Task: estimate the HSE06 hybrid DFT result for the (001) surface of La2PdAs (space group Cmcm) (8.7 Å film) (remark: doubtful: it includes the strain energy of another functional's geometry).
Answer: surface energy per unit area 1.10 J m⁻²

Q: What does r2SCAN meta-GGA give for the (110) surface of cubic HoOH (space group F4̄3m, No. 216) (3.7 Å film)?
A: The surface energy per unit area is 0.97 J m⁻².

Task: estimate the MACE-MPA-0 (machine-learned potential) result for the (112̄0) surface of rhombohedral SnCdPb₂Te₄ (space group R3m, No. 160) (6.7 Å film).
Answer: surface energy per unit area 0.28 J m⁻²

Task: estimate the optPBE-vdW result for the (110) surface of MnNi2Al3 (space group P4/mmm) (5.9 Å film) (remark: doubtful: it includes the strain energy of another functional's geometry).
Answer: surface energy per unit area 1.74 J m⁻²

Task: estimate the r2SCAN+SOC result for the (100) surface of tetragonal LaSrSi₄ (space group I4̄m2, No. 119) (8.7 Å film) (remark: doubtful: it includes the strain energy of another functional's geometry).
Answer: surface energy per unit area 1.01 J m⁻²

Q: What does DFT-LDA give for the (001) surface of triclinic InCu₃Ag (space group P1̄, No. 2) (12.1 Å film) (remark: doubtful: it includes the strain energy of another functional's geometry)?
A: The surface energy per unit area is 1.22 J m⁻².

Task: estimate the DFT-LDA result for the (112̄0) surface of trigonal BiCuAuIn (space group P3m1, No. 156) (6.5 Å film) (remark: doubtful: it includes the strain energy of another functional's geometry).
Answer: surface energy per unit area 0.86 J m⁻²

Q: What does r2SCAN+rVV10 give for the (101) surface of tetragonal Pd₄WV (space group P4/mmm, No. 123) (10.6 Å film) (remark: doubtful: it includes the strain energy of another functional's geometry)?
A: The surface energy per unit area is 2.50 J m⁻².

Q: What does HSE06 hybrid DFT give for the (112̄0) surface of trigonal RuNb₂ (space group P3̄m1, No. 164) (4.5 Å film) (remark: doubtful: it includes the strain energy of another functional's geometry)?
A: The surface energy per unit area is 2.53 J m⁻².

Q: What does HISS give for the (110) surface of tetragonal AlFe₂Si (space group P4/mmm, No. 123) (3.9 Å film) (remark: doubtful: it includes the strain energy of another functional's geometry)?
A: The surface energy per unit area is 0.59 J m⁻².

Q: What does HSE06 hybrid DFT give for the (001) surface of Au6Cu5In (space group P2/m) (13.3 Å film) (remark: doubtful: it includes the strain energy of another functional's geometry)?
A: The surface energy per unit area is 1.09 J m⁻².

Task: estimate the r2SCAN+D3(BJ) result for the (110) surface of LaAuSn (space group F-43m) (12.2 Å film).
Answer: surface energy per unit area 1.33 J m⁻²

Q: What does r2SCAN meta-GGA give for the (11-20) surface of Pb4SSe2Te (space group R3m) (8.7 Å film)?
A: The surface energy per unit area is 0.28 J m⁻².

Task: estimate the PET-OMat-S (machine-learned potential) result for the (010) surface of monoclinic Hf₅YN₆ (space group C2/m, No. 12) (14.5 Å film).
Answer: surface energy per unit area 2.55 J m⁻²

Q: What does MACE-MPA-0+D3(BJ) (machine-learned potential) give for the (100) surface of orthorhombic AlInO₃ (space group Pnma, No. 62) (5.2 Å film)?
A: The surface energy per unit area is 1.59 J m⁻².

Q: What does BEEF-vdW give for the (100) surface of tetragonal BiYLa (space group P4/nmm, No. 129) (11.5 Å film) (remark: doubtful: it includes the strain energy of another functional's geometry)?
A: The surface energy per unit area is 0.93 J m⁻².

Task: estimate the PET-OMat-S (machine-learned potential) result for the (110) surface of TiNiCuAl (space group F-43m) (4.2 Å film).
Answer: surface energy per unit area 1.77 J m⁻²

Q: What does r2SCAN meta-GGA give for the (100) surface of tetragonal Cu₂La₄O (space group I4/mmm, No. 139) (9.8 Å film)?
A: The surface energy per unit area is 0.87 J m⁻².

Q: What does GGA-PBEsol give for the (110) surface of tetragonal SnPb₃Se₃Te (space group P4mm, No. 99) (15.7 Å film)?
A: The surface energy per unit area is 0.27 J m⁻².

Task: estimate the MACE-MPA-0 (machine-learned potential) result for the (112̄0) surface of rhombohedral Ga₃B₂NP₄ (space group R3m, No. 160) (3.4 Å film).
Answer: surface energy per unit area 0.46 J m⁻²

Q: What does HSE06 hybrid DFT give for the (110) surface of tetragonal Cu₂NiPd₃ (space group P4/mmm, No. 123) (6.2 Å film) (remark: doubtful: it includes the strain energy of another functional's geometry)?
A: The surface energy per unit area is 1.18 J m⁻².

Task: estimate the r2SCAN meta-GGA result for the (101̄0) surface of hexagonal TaAs (tantalum arsenide) (space group P6₃/mmc, No. 194) (14.4 Å film).
Answer: surface energy per unit area 1.60 J m⁻²

Task: estimate the r2SCAN meta-GGA result for the (100) surface of orthorhombic Ni₃Co₄ (space group Immm, No. 71) (6.1 Å film).
Answer: surface energy per unit area 2.52 J m⁻²

Task: estimate the HSE06 hybrid DFT result for the (11-20) surface of Ag3Cu2Al3 (space group R3m) (7.1 Å film) (remark: doubtful: it includes the strain energy of another functional's geometry).
Answer: surface energy per unit area 0.99 J m⁻²